Calculated properties

Within a learned potential, on slabs that it relaxed and DFT didn't, K2ZnSiSe4 [I-42m] is found to have an area-weighted surface energy of the Wulff shape (MLIP-relaxed slabs, no DFT relaxation) of 0.38 J/m², a fractional contribution of the dominant facet family to the Wulff surface area, using MLFF-relaxed rather than DFT-relaxed slabs of 45 %, a flatness of the Wulff construction from slabs optimized with a machine-learned interatomic potential and not with DFT of 1, an elongation of the Wulff construction from slabs optimized with a machine learning interatomic potential but not with DFT of 1.82 and an ECS sphericity from MLFF-relaxed slabs without DFT relaxation of 0.90. BiCuO2 [P21/m] was studied in DFT-r2SCAN, where its energy separation to the next band at the valence band maximum equals 0.54 eV. Within DFT-r2SCAN, TlScHfSe4 [Pnma, orthorhombic] is found to have a mass density of 6.91 g/cm^3, an energy relative to competing phases of 27 meV atom⁻¹ and a cohesive energy per atom of 4.71 eV per atom. The (10-10) surface of BiGeBO5 [P31] was studied in DFT-r2SCAN, where its E_surf equals 0.7 J/m². Sc6Ti20WC26 [Imm2, orthorhombic] was studied in DFT-r2SCAN, where its E_form equals -0.8 eV per atom. BaSrLa6Sc4Mg4Ge8H6 [P4mm, tetragonal] was studied in DFT-r2SCAN, where its Wulff-averaged surface energy equals 0.57 J/m², its area fraction of the dominant facet family in the Wulff shape equals 67 %, its Wulff shape flatness equals 3.98, its elongation of the equilibrium morphology equals 1, its sphericity Ψ of the equilibrium particle shape equals 0.68 and its formation energy of a 5-nanometer particle equals -0.640 eV per atom. Within DFT-r2SCAN, the (100) surface of Ca2GaTaO6 [P21/c] is found to have an E_surf of 1.4 J/m². Within DFT-r2SCAN, Ba2Cu2O3 [C2/m, monoclinic] is found to have a mass density of 5.05 g/cm^3, an energy relative to competing phases of 41 meV atom⁻¹ and a cohesive energy per atom of 4.75 eV per atom. ZrPtGe [P-6m2] was studied in DFT-r2SCAN, where its net spin moment equals 0.0 μ_B/atom. Within DFT-HSE06, Np2Te3 [R-3m, rhombohedral] is found to have a calculated electronic band gap of 1.4 eV. Within DFT-PBEsol, LaTa2Ru3 [P4/mmm, tetragonal] is found to have a mean atomic volume of 17 Å³ per atom. CuGeAsTe(10-14) surface [R3m, rhombohedral] was studied in r²SCAN+rVV10, where its E_surf equals 0.6 J/m². The (312) surface of MnFe6Si [Pm-3] was studied in DFT-r2SCAN, where its work function φ equals 4.2 eV. Within DFT-r2SCAN, Zr3Ta2Ga3C(11-20) surface [P63/mcm, hexagonal] is found to have an E_surf of 2.1 J/m². Hf6TiN8 [P-1] was studied in DFT-r2SCAN, where its maximum atomic magnetic moment μ_max equals 0.40 Bohr magnetons, its magnetisation μ_0M equals 0.00 T, its magnitude of the spin polarisation of the Fermi-level density of states equals 0.00 % and its energy of the lowest non-ferromagnetic order relative to the ferromagnetic state equals -12 meV per magnetic atom. Within r²SCAN+rVV10, Zr4Sb3 [I-43d, cubic] is found to have a rigidity modulus of 61 GPa and a tensile modulus of 156 GPa. The (001) surface of Mn(H2PO4)2 [C2/c] was studied in r²SCAN+U+rVV10 (remark: perhaps lowered by a distortion), where its E_surf equals 0.2 J/m². Within DFT-r2SCAN, interstitial helium (He_i) in HfZr3O8 [P-1, triclinic] is found to have a change in total cell magnetisation on addition of one helium atom of 0.00 Bohr magnetons. Within r²SCAN+U, CuMoO4 [C2/c] is found to have a mass density of 3.76 g/cm^3. CoPt6 [P-3m1, trigonal] was studied in DFT-r2SCAN, where its Wulff-averaged surface energy equals 1.47 J/m², its area fraction of the dominant facet family in the Wulff shape equals 39 %, its Wulff shape flatness equals 1.68, its elongation of the equilibrium morphology equals 1, its sphericity Ψ of the equilibrium particle shape equals 0.86 and its formation energy of a 5-nanometer particle equals 0.153 eV per atom. Be7C2N2 [P-4m2, tetragonal] was studied in DFT-r2SCAN, where its mass density equals 2.57 g/cm^3, its energy relative to competing phases equals 46 meV atom⁻¹ and its cohesive energy per atom equals 5.34 eV per atom. Within DFT-r2SCAN, BiMg2ScO6 [R3, rhombohedral] is found to have an E_form of -2.5 eV per atom. Ni5AlGe [P4/mmm, tetragonal] was studied in DFT-r2SCAN, where its rigidity modulus equals 77 GPa and its tensile modulus equals 203 GPa. Within the study of a magnetic slab (r²SCAN), TiMnCo2Sb2 [I-42d, tetragonal] is found to have a m_surf − m_bulk for the most magnetic element of 0.18 Bohr magnetons.